GGA-PBEsol gives a neutral tantalum vacancy in tetragonal YTaGe (yttrium tantalum germanide) [I4/mmm] (30-atom supercell) a density of states within about 0.4 eV of the Fermi energy of 0.888 states/eV per atom.
vdW-DF-cx predicts that tetragonal Be$_{2}$SeTe [I$\bar{4}$2d] has a m$_{h}$* (harmonic average over directions) of 0.408 m_e.
GGA-PBEsol gives the (100) face of tetragonal Cs$_{2}$AuBr$_{7}$ (cesium gold bromide) [I4/mmm] (film thickness 15.9 Å) a surface energy γ of 0.10 J m⁻².
GGA-PBEsol predicts that trigonal Bi$_{3}$SbSi$_{6}$S$_{18}$ [P3] (remark: doubtful: the cell and its end members may not have kept one structure) has a mixing energy relative to Bi$_{2}$Si$_{3}$S$_{9}$ and Sb$_{2}$Si$_{3}$S$_{9}$ in the P63/m structure of 0.887 meV/atom.
r²SCAN gives the tetragonal Sc$_{5}$As$_{4}$Se (110) surface [I4/m] (film thickness 6.0 Å) an average nearest-neighbor distance of 2.609 Å, a film thickness (nucleus to nucleus) of 5.046 Å and a shortest nearest-neighbor distance of 2.530 Å.
PET-MAD-S 1.6 (machine-learned potential) gives selenium on the phosphorus site in a sheet of germanium monophosphide (1 of 24 replaced) a substitution energy of 0.06 eV.
LDA predicts that tetragonal Ta$_{2}$WC$_{3}$ (tantalum tungsten carbide) [I4/mmm] (remark: doubtful: it includes the strain energy of another functional's geometry) has a formation enthalpy of -0.39 eV/atom.
LDA predicts that a two-dimensional crystal of monoclinic Hf$_{2}$ZrTiSe$_{8}$ (hafnium zirconium titanium selenide) [C2/m] (1 layer thick) (remark: doubtful: it includes the strain energy of another functional's geometry) has a formation enthalpy of -1.20 eV/atom.